Calculated properties

Task: estimate the GGA-PBE result for rhombohedral Ga3Al2P2As3(11-20) (R3m) (film thickness 4.0 Å).
Answer: mean distance to the nearest neighbour 2.369 Å, distance between the film's outermost nuclei 2.623 Å and shortest distance between two atoms 2.302 Å

Task: estimate the GGA-PBE result for a free-standing 2D crystal of niobium telluride (NbTe2).
Answer: work function 5.02 eV